Calculated properties

tetragonal K$_{2}$LiScBr$_{6}$ [I4/m, no. 87] by r2SCAN+D3(BJ)-ATM => average electronic part of the relative permittivity 3.239, long-wavelength refractive index n$_{∞}$ averaged over polarisation directions 1.800, refractive index difference n$_{e}$ − n$_{o}$ -0.006
AgZn2GaS4 [I-42m] by r²SCAN => average electronic part of the relative permittivity 5.850, long-wavelength refractive index n$_{∞}$ averaged over polarisation directions 2.419, refractive index difference n$_{e}$ − n$_{o}$ -0.020
rhombohedral KNbSe$_{3}$ [R$\bar{3}$, no. 148] by r2SCAN+D3(BJ) (remark: doubtful) => average electronic part of the relative permittivity 8.763, long-wavelength refractive index n$_{∞}$ averaged over polarisation directions 2.960
orthorhombic K$_{3}$RbCl$_{4}$ [Cmmm, no. 65] by LDA => average electronic part of the relative permittivity 2.401, long-wavelength refractive index n$_{∞}$ averaged over polarisation directions 1.549
cubic Ag$_{4}$ICl$_{3}$ [Pm$\bar{3}$m, no. 221] by HLE16 => average electronic part of the relative permittivity 3.649, long-wavelength refractive index n$_{∞}$ averaged over polarisation directions 1.910, refractive index difference n$_{e}$ − n$_{o}$ 0.000
Sn6SiO8 [F-43m] by r²SCAN => average electronic part of the relative permittivity 5.018, long-wavelength refractive index n$_{∞}$ averaged over polarisation directions 2.240, refractive index difference n$_{e}$ − n$_{o}$ 0.000
tetragonal Mg$_{2}$TeSe [P4/mmm, no. 123] by LDA (remark: doubtful) => average electronic part of the relative permittivity 7.971, long-wavelength refractive index n$_{∞}$ averaged over polarisation directions 2.823
Cd4Zn4S7Se [P3m1] by r²SCAN (remark: doubtful) => average electronic part of the relative permittivity 5.632, long-wavelength refractive index n$_{∞}$ averaged over polarisation directions 2.373